Formula  Space group  System  Method  Remark  Result
polar orthorhombic (Pca21) ZrO2 with Y on 12.5% of the cation sites and compensating vacancies on 3.12% of the O sites  -  clamped to the polar phase's (111) plane at 0% biaxial strain, in its own lowest orientation, one quasi-random Zr28Y4O62 cell  r²SCAN+rVV10  -  volume per cation site 34.78 Å3; in-plane film stress, averaged over the two in-plane directions (tensile > 0) 0.6 GPa
α-tellurium dioxide  P4_12_12  gold interstitial (Au_i), each chemical potential set to the energy per atom of the pure element  r²SCAN with HSE06 band edges  a lower state may be missing; not checked against measurements  midgap formation energy 2.96 eV; ground-state defect charge for E_F − E_V = E_g/2 1 e
monoclinic hafnium oxide  -  arsenic at the hafnium position (AsHf), charge state +1  r2SCAN  -  off-centre shift of arsenic relative to the lattice site 0.26 Å
MoCl5 adsorbate on a tetragonal MoSi2(112) slab with Si termination and a pre-existing Cl adlayer of 6.5 atoms nm⁻²  -  1.24 nm² of surface per periodic cell  RPBE//rev-vdW-DF2  the same calculation in rev-vdW-DF2 missed its lab check on clean surfaces; the surface itself rearranges; the layer rearranges into a higher form than its reference, and a lower one may exist; an adsorbed state may be short-lived; may include a further rebuilding of the surface; it binds differently on the clean surface  change in adsorption energy relative to the clean surface (positive = weaker binding) 2.30 eV
Au  Fm-3m  Mo migration by the vacancy mechanism, on Au's site, paired with a vacancy of Au  PBEsol on r²SCAN geometries  -  magnetic moment of Mo in the lowest-energy state 1.07 Bohr magnetons
alpha-alumina  -  fluorine at the oxygen position complexed with zirconium at the aluminum position (FO–ZrAl), charge +1, spin 1/2, about C1 symmetry, nucleus: Al with 6 O at 1.83 to 1.98 Å, 3.56 Å from the atom with the most spin  r²SCAN on HSE06 geometries  the isotropic part lacks core polarization  ²⁷Al isotropic hyperfine coupling constant 14.4 MHz; ²⁷Al dipolar hyperfine coupling b (A_∥ = a_iso + 2b) 0.97 MHz
Si dangling bond with one back bond each to Ge, O and Si near the SiO2/Si0.5Ge0.5(001) interface (Si0.5Ge0.5 strained to Si)  -  0.7 Å into the Si0.5Ge0.5 from interface 2, total charge 0, reaction: Si• + HF → Si-F + H  r2SCAN  one path at one site in one model; the released atom ends up bonded, not free; an end point may not be fully relaxed; the path dips below its start; the path dips below its end; not checked against measurements  reaction energy, ΔE -1.04 eV
cubic zinc telluride  -  phosphorus at the tellurium position complexed with a missing tellurium atom (PTe–VTe), charge +1, Cs symmetry, local vibrational mode: the 2nd highest of 4  HSE06 at r²SCAN's lattice  -  harmonic frequency calculated in the 64-atom host supercell with one k-point 356 1/cm